Computed values

With HSE, we obtain for Y2O2(O2) (C2/m) a theoretical band gap of 3.77 eV.
Calculations on HfNa₂Cl₆ (P-31m, trigonal) with HSE yield a theoretical band gap of 5.45 eV.
Calculations on InAlS3 (Cmc21) with HSE yield a theoretical band gap of 3.01 eV.
Calculations on AlCuK₂H₆ (Fm-3m, cubic) with r²SCAN yield a theoretical band gap of 0.00 eV.